Computed values

Formula & Symmetry & System & Theory & Remark & Result \\
\hline
TaCl5 adsorbed on fluorinated rutile TiO2(110), with 5.2 terminal F and 5.2 bridging F per nm² & - & coverage 0.87 per nm², intact & r²SCAN+rVV10 & not checked against measurements; depends on the slab's thickness; the surface is metastable, as it has a lower form & energy of adsorption, negative when adsorption is favorable -0.74 eV \\
Si solute at the Σ9 (221)[1$\bar{1}$0] STGB in bcc W & - & solute concentration per unit boundary area: 1.11 nm⁻² & RPBE & the same calculation in r2SCAN missed its lab check & energy change on moving the solute from its most stable bulk W site to the most stable segregation site (negative if bound) -1.97 eV \\
wurtzite gallium mononitride & P6$_3$mc & Mn–O complex ($\mathrm{Mn_{Ga}}$–$\mathrm{O_{N}}$), charge 0, spin 5/2, about Cs symmetry, nucleus: Mn with 3 N at 2.05 Å and 1 O at 2.16 Å, part of the defect and with the most spin & PBEsol on HSE06 geometries & - & site spin magnetisation (Voronoi-cell integration) 4.382 electrons \\
θ-aluminum(III) oxide & C2/m & Mg–H complex ($\mathrm{Mg_{Al}}$–$\mathrm{H_{i}}$), charge -1, spin 1/2, on the Al site with 6 O at a mean 1.93 Å, about C1 symmetry, nucleus: O with 3 Al at 1.79 to 1.95 Å and 1 Mg at 2.07 Å, 2.3 Å from the atom with the most spin & hybrid DFT (HSE06) & this charge is never the stable one & p-projected spin magnetization within the atom's PAW sphere 0.024 electrons \\
Nb (columbium) & Im$\bar{3}$m & Nb-site Ga impurity at the mixed dislocation (b = 1/2⟨111⟩, character angle 71°), Burgers vector b = 1/2⟨111⟩, ξ = ⟨111⟩, glide on (110), linear defect density of 1 per 8.5 Å & DFT-PBEsol & - & Ga nearest-neighbour distance in bulk 2.82 Å; Löwdin charge of Ga in the bulk -0.81 e \\
amorphous GaZnO_x (Ga/Zn = 1/1) & - & Ga atom (neighbours O at 1.95, 1.96, 1.98 and 2.12 Å; H at 1.55 Å; nearest metal Ga at 2.82 Å; 1.55 Å from the defect) at interstitial H (charge -1; as H on metal; nearest metals Ga at 1.5 Å, Zn at 2.1 Å, Ga at 2.7 Å, Zn at 2.9 Å and Ga at 3.1 Å) & HSE06 on r²SCAN geometries & such values missed their lab check; a learned potential made the glass; usually not the lowest form at this charge; includes a lasting rearrangement of the glass & ⁷¹Ga quadrupole coupling constant (C_Q) -37.0 MHz; EFG asymmetry parameter η 0.18 \\
C & Fd-3m & Ag on C's site, charge -1, spin 1, about C3v symmetry, nucleus: Ag with 12 C at 1.89 to 2.57 Å, part of the defect and with the most spin & hybrid DFT (HSE06) & - & site spin magnetisation (Voronoi-cell integration) 0.405 electrons; s-projected spin magnetization within the atom's PAW sphere -0.009 electrons; p-projected spin magnetization within the atom's PAW sphere 0.101 electrons; d-projected spin magnetization within the atom's PAW sphere 0.245 electrons; f component of the site's PAW-sphere spin magnetisation 0.004 electrons \\
CoSi$_2$(111) (Si-terminated)/β-Si$_3$N$_4$(0001) CSL interface with Ta in place of Co & - & areal solute density 1/0.49 nm⁻², commensurate 4:1 surface cells, θ = 0°, ε(Si$_3$N$_4$) = -1.2%, -1.2% & DFT-PBEsol & not checked against measurements; an idealized interface, with no sites tried inside the Si3N4; depends on the coverage, as the cell is narrow & segregation energy from its most stable form, off the lattice sites beside an empty Co site, in bulk CoSi2 (negative if bound) (most stable site) -0.86 eV \\
unmodified ZrO$_2$($\bar{1}$11) in the monoclinic phase & - & ordered monolayer of the carboxylic acid C12H24O2 (R-COOH → RCOO* + H*, R = undecyl, H* on a surface anion) & rev-vdW-DF2 & not checked against measurements; a small difference, which magnifies errors & ΔE per added molecule (2.25 → 4.51 molecules/nm², ΔE < 0 favorable) -2.4 eV \\
Cu(dmap) adsorbed on Al-terminated θ-CuAl2(001) precovered with 10.9 O per nm² & - & 1.83 nm² cell, dmap: 1-dimethylamino-2-propoxide & rev-vdW-DF2 & the surface itself rearranges; the layer rearranges into a lower form than its reference & q$_{Bader}$(ads) -0.82 e; work function shift upon adsorption -0.80 eV; ω$_{max}$ of the adsorbate (harmonic) 3058 1/cm \\
Si-N bond-breaking step in wet etching of SiBN (modeled by the SiF$_3$-NHBH$_2$ cluster) by liquid water & - & neat H₂O, associative path, 3 added explicit H₂O & ωB97M-V/C-PCM//B3LYP-D4 & this method missed its lab check; in ωB97M-V/SMD it lies below a neighboring minimum, so is no barrier from that side & TS3 free energy vs. free reactants (Si-N bond rupture, 25 °C) 16.5 kJ/mol \\
beta-Ga2O3 & C2/m & S on O's site next to Zn on Ga's site, charge +3, on the Ga site with 6 O at 1.94 to 2.08 Å and the O site with 4 Ga at 1.87 to 2.07 Å, atom: Zn with 4 O at 1.86 to 2.23 Å and 1 S at 2.31 Å, part of the defect & DFT (r2SCAN) & - & Zn Bader charge q (ground state) 1.26 e \\
GaP & F-43m & S on P's site at the P core of the Lomer edge dislocation, Burgers vector 1/2⟨110⟩, line along ⟨110⟩, glide plane (001), core structure: 5/7 ring, one defect per 15.4 Å of line & HSE06 on r²SCAN geometries & not checked against measurements; the crystal between the cell's cores is strongly sheared & stable q (core site, E$_F$ − E$_V$ = E$_g$/2) 1 e; lowest-formation-energy charge state in the bulk crystal, E$_F$ at midgap 1 e \\
SiH$_2$Cl$_2$* → SiHCl$_2$* + H* on a RuSi(110) slab (CsCl type, Ru/Si-terminated) with a preadsorbed Si coverage of 14.4 nm⁻² & - & A = 0.97 nm² & r²SCAN+rVV10//rev-vdW-DF2 & not checked against measurements; the surface itself rearranges & reaction energy with each species adsorbed separately -0.37 eV \\
W/TiN(111) (Ti-terminated, clean), single adatom & - & - & r²SCAN+rVV10 & this method missed its lab check on metal adatoms; the slab's magnetism may be an artefact & energy of adsorption from the free atom (negative for stable adsorption) -5.404 eV \\
Ti-doped antipolar orthorhombic Pbca HfO$_2$ with 12.5% of the cation sites occupied by Ti & - & ε$_{xx}$ = ε$_{yy}$ = +2% referred to the polar phase's (001) plane, this phase's own lowest-energy orientation, one SQS realization, Hf$_{28}$Ti$_4$O$_{64}$ & DFT-PBEsol & not checked against measurements & ΔE relative to the polar Pca2_1 film -10.5 meV per formula unit \\
amorphous In-Ga-Zn oxide (In:Ga:Zn = 1:3:2) & - & O atom (bonded to 1 Ga and 2 Zn; to 1 Ga and 3 Zn without the defect; 2.96 Å from the defect) at an O vacancy holding two H (charge 0; as two H on metals; the missing O was bonded to 2 Ga and 2 Zn; nearest metals Zn at 1.9 Å, Ga at 2.0 Å, Ga at 2.1 Å, Zn at 2.4 Å and Zn at 3.4 Å) & LAK on r²SCAN geometries & such values missed their lab check; a learned potential made the glass & ¹⁷O quadrupolar coupling constant C_Q 3.68 MHz \\
(2×1)-reconstructed Ge(100) surface with one OH/H pair on every dimer and all OH on the same side of the row & - & etch step (*Ge)2(*GeH)Ge(OH) + HF(g) + HF(g) → (*Ge)2(*GeH)GeF + HF(g) + H2O(g) (HF replacing OH, with a second HF as the proton's relay), reacting Ge with initial Ge–O 1.80 Å and Ge–Ge 2.44, 2.45, 2.52 Å, 1.80 Å bond cleaved, 1.28 nm² supercell & transition-state theory on RPBE//r²SCAN+rVV10 & r2SCAN+rVV10 missed its lab check on barriers; the products lie above the transition state & log10 k (k in s⁻¹, reaction from the adsorbed state, 25 °C) 2.7; log10 k (k in s⁻¹, reaction from the adsorbed state, 250 °C) 7.2; log10 k (k in s⁻¹, reaction from the adsorbed state, 600 °C) 9.7 \\
Al(CH$_3$) adsorbate on Ni$_2$Al$_3$(10$\bar{1}$1), Al-terminated & - & - & rev-vdW-DF2 & - & shortest Al_ads–Al_surf distance 2.61 Å; aluminum–carbon bond length in the adsorbate 1.98 Å; carbon–hydrogen bond length in the adsorbate 1.10 Å \\
amorphous Ga-Zn oxide (Ga:Zn = 5:1) & - & O atom (neighbours Ga at 1.89 Å (which has 4 O), Ga at 1.91 Å (4 O), Ga at 1.91 Å (4 O)), defect-free, quenched sample 4, 1 eV broadening, energy scale calibrated to ZnO's measured peak & r²SCAN with a full core hole & such values missed their lab check; a learned potential made the glass & E$_{onset}$ (O K-edge, σ = 0.25 Mb) 533.43 eV; absorption-weighted mean photon energy ⟨E⟩ at the O K edge from 528 to 548 eV 538.54 eV; location of the 1st of 3 maxima in the O K-edge absorption cross-section 534.7 eV; O K-edge absorption peak energy (2nd of 3 peaks) 537.2 eV; position of the 3rd of 3 oxygen K-edge X-ray absorption peaks 545.6 eV \\
In-Ga-Zn oxide (amorphous, 2:1:2 metal atomic ratio) & - & O atom (neighbours Zn at 1.99 Å (which has 4 O), In at 2.18 Å (4 O), In at 2.24 Å (5 O), In at 2.31 Å (6 O)), defect-free quenched configuration #6, spectral broadening 1 eV, measured ZnO peak used as the energy calibration standard & r²SCAN with half a core hole & not checked against measurements; a learned potential made the glass & σ$_{peak}$ (O K-edge absorption, 1st of 2 peaks) 0.93 Mb; X-ray absorption cross-section σ at the 2nd of 2 O K-edge peaks 1.12 Mb \\
hydroxylated monoclinic HfO$_2$($\bar{1}$11) surface bearing 2.3 terminal OH, 2.3 bridging OH and 2.3 H$_2$O per nm² & - & reaction O-H* + Si2Cl6 → O-Si(SiCl3)Cl2* + HCl (first ligand exchange; SiCl3 = trichlorosilyl), simulation cell of area 1.31 nm² & r²SCAN+rVV10 & not checked against measurements; other bonds change too & ΔE from infinitely separated reactants to infinitely separated products -0.74 eV; energy of reaction with all products still adsorbed, relative to the isolated reactants -1.33 eV; gaseous product desorption energy 0.59 eV \\
In-Ga-Zn oxide (amorphous, 1:3:6 metal atomic ratio) & - & O vacancy holding one H (charge 0; as H on metal; the missing O was bonded to 1 In, 2 Ga and 1 Zn; nearest metals Zn at 1.7 Å, Ga at 1.9 Å, Ga at 2.3 Å, In at 2.7 Å and Ga at 3.2 Å) & LAK on r²SCAN geometries & not checked against measurements; a learned potential made the glass; it may ionize in a larger cell; this form is never the stable one in HSE06 & square root of the second central moment of the full EPR spectrum due to In, Ga and H hyperfine interactions 96.8 mT; second-moment width √M$_2$ of the full In, Ga and H ESR hyperfine envelope omitting the nucleus with the largest share of M$_2$ 33.3 mT; effective fraction of the ~150-atom cell over which the spin is delocalised (participation ratio) 0.047 \\
bare Mo(110) & - & band of the symmetric Mo-Si stretch of SiH bonded to four Mo (one mode per cell) at the reacting site after the step SiH2Cl* → SiH2* + Cl* (earlier: SiH2Cl2 dissociates at its bond to Cl), 1.1 nm² cell & rev-vdW-DF2 & such values missed their lab check in r2SCAN+rVV10; the product may have lower forms & ω$_{harm}$ 365 1/cm \\